HfTiN (Cmmm), neutral N vacancy
functional: r2SCAN
change of the net moment by a vacancy: 0.00 μB

MnFe2Sn3 (Cmmm), neutral Fe vacancy (V_Fe)
functional: r2SCAN
change of the net moment by a vacancy: -1.72 μB